rev-vdW-DF2 run on CO dissociation (CO* → C* + O*) on Mo(110) with atomic chlorine preadsorbed at 8.9 nm⁻², simulation cell of 1.12 nm² in the surface plane (remark: this method missed its lab check on clean surfaces' barriers; the surface itself rearranges; the layer rearranges into a higher form than its reference, and a lower one may exist; the barrier may be too high, as the path starts above the reactants' lowest state) finished: reverse reaction barrier with respect to separately adsorbed products = 2.79 eV
RPBE//rev-vdW-DF2 run on decomposition of Si3H8* to SiH3SiH2SiH2* + H* on Co/Si-terminated CoSi(100) preloaded with 1.9 (Cp)/nm², simulation cell of 1.56 nm² in the surface plane (remark: an adsorbate has partly split) finished: reverse reaction barrier with respect to separately adsorbed products = 0.68 eV
RPBE//rev-vdW-DF2 run on I transfer from adsorbed CH3CH2I to the surface, leaving adsorbed C2H5, on Ir(111) already bearing 1.9 MeCp ligands per square nanometer, simulation cell of 1.61 nm² in the surface plane (remark: further bonds break past the saddle) finished: reverse reaction barrier with respect to separately adsorbed products = 1.55 eV
r²SCAN+rVV10//rev-vdW-DF2 run on the reaction SiH2Cl2* → SiHCl2* + H* on Ni-terminated δ-Ni2Si(100) (axes b < a < c) precovered with 2.9 PF3 per nm², 1.05 nm² cell (remark: the same calculation in rev-vdW-DF2 missed its lab check on clean surfaces' barriers; the layer rearranges into a higher form than its reference, and a lower one may exist) finished: reverse reaction barrier with respect to separately adsorbed products = 0.57 eV, TS energy vs. gas-phase reactant = -1.63 eV, change in transition-state energy from the clean surface, with both energies relative to the gas = 0.44 eV
rev-vdW-DF2 run on the reaction SiHCl3* → SiHCl2* + Cl* on Si-terminated TaSi2(10-12) precovered with 7.9 CH3 per nm², 1.53 nm² cell (remark: this method missed its lab check on clean surfaces' barriers; the surface itself rearranges; the layer rearranges into a higher form than its reference, and a lower one may exist; an adsorbed state may be short-lived; the layer has a lower arrangement that the search missed; the barrier may be too high, as the path starts above the reactants' lowest state; the barrier may be too low, as DFT didn't follow the whole path) finished: reverse reaction barrier with respect to separately adsorbed products = 2.18 eV
optB88-vdW//rev-vdW-DF2 run on SiH2Cl–Cl bond-breaking step SiH2Cl2* → SiH2Cl* + Cl* on Si-terminated Mo3Si(110) with 3.7 PF3 nm⁻² preadsorbed, simulation cell of 1.35 nm² in the surface plane (remark: the same calculation in rev-vdW-DF2 missed its lab check on clean surfaces' barriers; the layer rearranges into a higher form than its reference, and a lower one may exist) finished: reverse reaction barrier with respect to separately adsorbed products = 0.55 eV, TS energy vs. gas-phase reactant = -0.37 eV, change in transition-state energy from the clean surface, with both energies relative to the gas = 0.73 eV
r²SCAN+rVV10//rev-vdW-DF2 run on reaction HCOOH* + O* → HCOO* + OH* on Ru(10-15) precovered with 8.9 O per nm², simulation cell of 1.35 nm² in the surface plane (remark: the same calculation in rev-vdW-DF2 missed its lab check on clean surfaces' barriers; the layer rearranges into a higher form than its reference, and a lower one may exist; the search may have missed a lower arrangement of the layer) finished: reverse reaction barrier with respect to separately adsorbed products = 0.97 eV, change in transition-state energy from the clean surface, with both energies relative to the gas = 1.26 eV
optB88-vdW//rev-vdW-DF2 run on Si2H6* → SiH3SiH2* + H* step on CsCl-type RuSi(110) with Ru/Si termination and a CO precoverage of 6.2 nm⁻², simulation cell of 0.97 nm² in the surface plane (remark: the same calculation in rev-vdW-DF2 missed its lab check on clean surfaces' barriers; the saddle has no imaginary mode on a rigid slab; the top lies below the separated reactants or products) finished: reverse reaction barrier with respect to separately adsorbed products = 0.81 eV
RPBE//rev-vdW-DF2 run on *HCHO → *CH2 + *O on CO*-precovered Rh(111), 9.9 CO* nm⁻², simulation cell of 1.01 nm² in the surface plane finished: reverse reaction barrier with respect to separately adsorbed products = 1.23 eV, TS energy vs. gas-phase reactant = 2.03 eV, change in transition-state energy from the clean surface, with both energies relative to the gas = 1.25 eV
rev-vdW-DF2 run on SiH3Cl* scission to SiH3* + Cl* on Si-terminated IrSi (011) (axis convention b < a < c) precovered by 5.1 F nm⁻², simulation cell of 1.57 nm² in the surface plane (remark: this method missed its lab check on clean surfaces' barriers) finished: reverse reaction barrier with respect to separately adsorbed products = 2.47 eV, TS energy vs. gas-phase reactant = 1.07 eV